DFT results

Formula; Symmetry; System; Functional; Remark; Log10 of the equilibrium pairing constant (the pairs' concentration over the product of the lone atoms', all per host atom, in dilute solution at 100 °C); Log10 of the equilibrium pairing constant (the pairs' concentration over the product of the lone atoms', all per host atom, in dilute solution at 400 °C)
Cu; Fm-3m; Ru-H pair (Ru on Cu's site and interstitial H), 108-site supercell; RPBE on rescaled r2SCAN geometries; "not checked against measurements; only an order of magnitude, with no vibrational entropy"; 5.5; 3.4
aluminium (Al); Fm-3m; interstitial B paired with interstitial O, 108-site supercell; PBEsol on rescaled r2SCAN geometries; "not checked against measurements; takes r2SCAN's k-mesh correction, which is too large for this functional; only an order of magnitude, with no vibrational entropy"; 3.1; 2.2
iridium (Ir); Fm-3m; N_i-O_Ir defect pair (O off-center), 108-site supercell; RPBE on rescaled r2SCAN geometries; "not checked against measurements; may include binding to the vacancy beside O; the interaction reaches far, so further shells and periodic images may matter; only an order of magnitude, with no vibrational entropy"; 11.0; 6.2